DFT results

crystal; symmetry; system; functional; remark; result
Ir_3 cluster on the clean TaC(100) surface; -; best structure from the search, no reaction with the substrate; r2SCAN+rVV10; this method missed its lab check; "energy released per atom when isolated adatoms aggregate into the cluster (positive if exothermic) 0.73 eV; binding energy of one atom to the rest of the adsorbed cluster, relative to an isolated adatom (positive if bound) 1.10 eV; energy per atom above the bulk-metal reference 1.17 eV; cohesive energy per atom of the adsorbed cluster, including its bonding to the surface, vs. free atoms (positive = bound) 6.41 eV"
bare Cu(111); -; ordered monolayer of the carboxylic acid C12H25NO2 (R-COOH → RCOO* + ½ H2, R = 11-aminoundecyl); r2SCAN+rVV10 on rev-vdW-DF2 geometries; this kind of calculation missed its lab check; grafting density σ with minimum energy per molecule (σ = 3.64, 4.55 or 5.21) 4.55 molecules/nm²
pristine molybdenum (110) substrate; -; "surface Mo atom (bonded to H and 10 Mo; level with the adsorbate-free surface's top heavy atom; one of 3 alike) beside reacted SiH4 (split into SiH (on Mo) and 3 × H (on Mo)), 0.89 nm⁻² coverage"; r2SCAN on r2SCAN+rVV10 geometries; other products may be lower; "ground-state Bader charge of Mo 0.08 e; Mo Bader charge (core-hole state, incl. hole charge) -0.36 e"
Sr3Ti2O7 in the Ruddlesden-Popper structure with 1 substitutional Hf on the Ti sublattice per 2-formula-unit cell; -; stress-free, space group C2, the ideal Ruddlesden-Popper cell's axes a ≤ b, single domain at 0 K and fixed strain; DFT (LDA); "the same calculation in r2SCAN+rVV10 missed its lab check; the cell is polar, so this may be a frozen ferroelectric's response; its symmetry isn't settled"; "average static dielectric constant 88.9; static ε_r (E ∥ a) 120; static relative permittivity along the b axis 122; static permittivity parallel to the c axis 25.2"
reaction IrF6(g) + 6 AlCl3(g) + 3 H2(g) → Ir(s) + 6 AlCl2F(g) + 6 HCl(g); -; -; ωB97M-V with measured sublimation enthalpies; this method missed its lab check; enthalpy of reaction at 298 K -8.91 eV
gas-phase abstraction Pt(CH3)3Cp + H → Pt(CH2)(CH3)2Cp + H2; -; -; ωB97X-D3(BJ); -; "C–H interatomic distance for the bond that reacts in the first reactant 1.10 Å; MBO(C–H) for the reacting bond in the first reactant 0.94; Hirshfeld stockholder charge of the first reactant's platinum atom 0.49 e; reaction-centre C charge in the first reactant by Hirshfeld partitioning -0.22 e"
COF2 adsorbed on hydroxylated α-cristobalite SiO2(101) with 4.9 single Si–OH groups per nm²; -; non-dissociative adsorption, θ = 0.61 nm⁻²; HSE06-D3//r2SCAN+rVV10; "the same calculation in r2SCAN+rVV10 missed its lab check; at best metastable, as a reacted form is lower in r2SCAN+rVV10"; E_ad (negative values indicate attraction to the surface) -0.42 eV
vacant O site with H and F introduced, near the interface of amorphous Al2O3 on amorphous InGaZnO4; -; depth in a-Al2O3 = 1.2 Å, relative to interface 1; hybrid DFT (HSE06); one site in one model; total spin magnetisation in charge state +2 0.00 μ_B
gas-phase fragmentation [HfF2(OH)2]⁺ → [HfF2(OH)]⁺ + OH; -; -; ωB97M-V//ωB97X-D3(BJ); not checked against measurements; dissociation energy (T = 0 K) 1.73 eV
pair of neutral Li and Ga atoms in vacuum; -; energies in the center-of-mass system, classical scattering by the repulsive branch of the lowest state identified; scalar-relativistic MP2; not checked against measurements; "momentum transfer cross-section σ_mt at a collision energy of 100 eV 1.63 Å²; momentum transfer cross-section σ_mt at a collision energy of 300 eV 0.823 Å²; momentum transfer cross-section σ_mt at a collision energy of 1000 eV 0.324 Å²; momentum transfer cross-section σ_mt at a collision energy of 3000 eV 0.124 Å²"
zinc-blende InP; F-43m; interstitial W; r2SCAN+rVV10 with HSE06 band edges; "a lower state may be missing; spin-orbit coupling matters here, and is left out; less sure for a partly filled d or f shell; a charge may not be stable"; "ε(3+/2+) − E_v 0.44 eV; E_c − ε(3+/2+) 0.98 eV"
dissociation step *Rh(C2H4)2 → *Rh(C2H4) + *C2H4 on the (211) facet of Rh; -; -; r2SCAN+rVV10//rev-vdW-DF2; "this method puts whole depositions too far uphill; a pose with a barely broken bond is lower; the slab's lower magnetic state isn't used"; Δ_rE for separately adsorbed species -0.41 eV
hydroxylated α-Al2O3(0001) (15.3 bridging OH/nm²); -; "band of the Mo-O stretch of O bonded to Al and Mo (mixed with the bend of OH bonded to Mo; one mode per cell) at the reacting site after the step O-MoF5* + H2O → O-MoF4(OH)* + HF (earlier: MoF6 binds at O-H and loses F as HF), 1.4 nm² supercell"; DFT-PBEsol; "not checked against measurements; the product may have lower forms; rough, from few k-points"; sum of the two in-plane components of the infrared intensity per cell 39 km/mol
PdBi; No. 194; r2SCAN-relaxed structure; LAK + Boltzmann transport with a constant mean free path; the same calculation in r2SCAN missed its lab check; "apparent carrier concentration from the magnitude of the mean Hall coefficient at 295 K 4.54 ×10²² cm⁻³; μ_H/λ at 295 K (mean free path λ in nm) 1.31 cm² V⁻¹ s⁻¹"
amorphous InGaZnO4 (cooled at 270 K/ps); -; "Zn atom (bonded to 3 O; 2.97 Å from the defect) at interstitial H (charge +1; as a hydroxyl; nearest metals Ga at 2.5 Å, In at 2.7 Å, Zn at 3.0 Å, In at 3.2 Å and Ga at 3.6 Å)"; DFT (r2SCAN); "such values missed their lab check; a learned potential made the glass"; "⁶⁷Zn quadrupole coupling constant (C_Q) 47.6 MHz; EFG tensor asymmetry 0.30"
Y-doped rutile TiO2 with 2 Y replacing Ti and 1 O vacancy per 8 formula units; -; coherent (101) epitaxy on IrO2, most stable of the configurations tested, P1, ideal rutile setting, single-domain state at 0 K, strain held fixed; DFT (LDA); "the same calculation in r2SCAN+rVV10 missed its lab check; the rutile cell is partly reconstructed; the cell is polar, so this may be a frozen ferroelectric's response; undoped rutile TiO2 comes out much too soft"; "minimum principal static relative permittivity 21.7; middle eigenvalue of the static dielectric tensor 33.3; max. principal static k-value 57.6"
In-Ga-Zn oxide (amorphous, 4:2:3 metal atomic ratio); -; "O atom (bonded to 2 In and 1 Zn; 3.88 Å from the defect) at an O vacancy holding one H (charge -1; as H on metal; the missing O was bonded to 1 In, 1 Ga and 2 Zn; nearest metals Ga at 1.7 Å, Zn at 2.1 Å, In at 2.5 Å, Zn at 2.9 Å and Zn at 3.5 Å)"; HSE06 on r2SCAN geometries; "such values missed their lab check; a learned potential made the glass; it may ionize in a larger cell; metals trap two of the electrons, and in HSE06 such forms are almost never as stable as charge +1"; ¹⁷O quadrupolar coupling constant C_Q 5.27 MHz
clean (0001) surface of ruthenium; -; "reaction Ru(chd)(CO)3 → Ru(chd)(CO)2* + CO* (Ru(chd)(CO)3 = tricarbonyl(1,3-cyclohexadiene)ruthenium) at a full inhibitor layer of butanal (bound by butanal → C4H7O* + ½ H2; 3.8 per nm²), surface cell area 1.57 nm², p = 10 Pa"; transition-state theory on rev-vdW-DF2//r2SCAN+rVV10; "not checked against measurements; an unconfirmed saddle; with estimated vibrations"; "Arrhenius E_a of the reaction from the adsorbed state at 250 °C 1.23 eV; log10 of the surface reaction rate constant relative to the adsorbed state, k in s⁻¹, T = 250 °C -1.7; log10 of the reaction probability per surface collision at 250 °C -14.8"
vapor-phase oxidative addition (OA) step RhCl(CO)2 + CH3OH → RhH(CH3O)Cl(CO)2; -; -; PBE0-D3(BJ)//ωB97X-D3(BJ); the same calculation in ωB97M-V missed its lab check on activation energies; ΔH‡ (298 K, singlet path, vs. separated reactants) 73.4 kJ/mol
WC (tungsten carbide); No. 187; freestanding nanowire (growth direction [2-1-10], diameter 0.85 nm), wire stoichiometry W8C8, 16 atoms in the 1D unit cell, temperature 300 K, axial current flow; RPBE on rescaled r2SCAN geometries; "not checked against measurements; functionals differ widely on its moments; its moments gain little, and may vanish with more k-points"; "conductance in the ballistic limit 5.04 G₀; ballistic Landauer conductance per cross-sectional area G/A 0.672 ×10¹⁵ S/m²; (G_bal/A)/(G_bal/A)_bulk 2.44; relative conductivity σ/σ_bulk (constant-τ approximation, same τ for both) 2.78; G↑/(G↑ + G↓) in the ballistic limit (↑ = majority spin) 54 %"
O-covered TiN(111) (1 ML O in the sites the next N layer would occupy), 1/3 of the O carrying H; -; isopropoxodimethylaluminium adsorbed, 0.93 nm² surface unit cell; r2SCAN+rVV10; -; "dipole moment change per cell upon adsorption (positive end outward = positive) -0.09 e Å; ΔWF upon adsorption 0.17 eV; zero-point vibrational energy correction to E_ads 0.04 eV; entropy change upon adsorption within the harmonic approximation, T = 250 °C, p = 1 bar -187 J/(mol K)"
the Σ21 (4-21)[11-2] symmetric tilt grain boundary in bcc Nb; -; -; DFT (r2SCAN); -; nearest-neighbor Nb-Nb distance (shortest) 2.48 Å
ZnO (zinc oxide); No. 186; 90° Shockley partial on (0001), dislocation with 1/3⟨1-100⟩ Burgers vector on the (0001) slip plane, line parallel to ⟨11-20⟩, core configuration of lowest energy found, periodic dipoles with 15 Å between cores; DFT (r2SCAN); not checked against measurements; "prelogarithmic factor Kb²/4π 0.120 eV/Å; excess volume per unit length, mean of the O and Zn cores 0.5 Å³/Å"
gas-phase electron-impact dissociative ionization CoBr3 + e⁻ → Br⁺ + CoBr2 + 2e⁻; -; -; B2GP-PLYP-D3(BJ)//ωB97X-D3(BJ); not checked against measurements; 0 K thermochemical limit for the reaction 12.97 eV
ordered Sc0.125Al0.875N; No. 8; S incorporated on the N sublattice, ordered alloy, Wyckoff position 2a, coordinated by 4 Al at an average distance of 1.94 Å, chemical potentials referenced to the elemental phases; r2SCAN with HSE06 band edges; "not converged with the cell's size; not checked against measurements"; "formation energy (E_F = E_g/2) 1.08 eV; most stable charge state with the Fermi level at midgap 1 e"
Cu3Al; No. 59; off-stoichiometric with 0.2 at% extra Al, axes chosen so that a < b; PBEsol + dilute-defect thermodynamics; "the same calculation in r2SCAN missed its lab check on diffusion in compounds; a lower path may exist"; "Arrhenius activation energy of D_a for the Al antisite-vacancy pair at 300 °C, including defect formation and migration 1.73 eV; effective E_a of diffusion by the divacancy mechanism at 300 °C, a direction, sum of formation and migration energies 3.68 eV"
rutile titanium dioxide; -; H–H defect pair (H_{i}–H_{i}), charge 0, spin 1, about C1 symmetry, nucleus: O with 3 Ti at 1.88 to 2.03 Å, 2.03 Å from the atom with the most spin; r2SCAN on HSE06 geometries; -; integrated spin magnetization in the atom's Voronoi volume 0.009 electrons
gas-phase reaction WOF → WO + F; -; -; PBE0-D3(BJ); "spin-orbit coupling is treated only roughly; a ground state's spin is unsure"; "298 K enthalpy of reaction 582.8 kJ/mol; ΔS at 298 K and 1 bar 97 J/(mol K)"
substrate-free ZrO2 film with a thickness of 8 cation layers, cut parallel to the (101) plane of the polar Pca21 crystal; -; P along c, 1 Cl⁻ added to the P+ surface and 1 H⁺ to the P− surface per 37 Å²; r2SCAN+rVV10; "not checked against measurements; sensitive to the arrangement of H; the k-mesh can miss a band edge"; "E_ea relative to the bulk conduction-band edge (positively polarised face) 2.91 eV; bulk-referenced electron affinity (negative polarization face) 1.77 eV"
gaseous AlCl(OtBu)⁺; -; singlet, rearranged, cation of: (tert-butoxo)chloroaluminium; ωB97X-D3(BJ); -; "Hirshfeld charge of the aluminum atom 0.82 e; Hirshfeld charge of the chlorine atom -0.05 e"
fluorinated (-111) surface of monoclinic HfO2 with 18.3 F atoms per nm²; -; reaction Hf(acac)4* → Hf vacancy + Hf(acac)4(g) at a top Hf atom (originally bonded to already come out onto the surface, 6.3 Å from its site, and has 6 F), rebuilt surface, 1.31 nm² simulation cell; HSE06-D3(BJ)//r2SCAN+rVV10; "not checked against measurements; a state may be metastable; crowded by its periodic images; the surface has many rebuilt forms, and lower ones may exist; the surface is metastable, as it has a lower form"; energy to desorb the etch product 4.04 eV
Al(CH2CHCH2)(N(CH3)2) adsorbed on Al/Co-terminated CoAl(110); -; -; rev-vdW-DF2; -; "nearest surface Co distance from adsorbate Al 2.24 Å; minimum Al-Al bond length between adsorbate and surface 2.83 Å; nearest surface Co distance from adsorbate C 2.07 Å; nearest surface Al distance from adsorbate C 2.34 Å; nearest surface Co distance from adsorbate H 1.77 Å; nearest surface Al distance from adsorbate N 2.12 Å"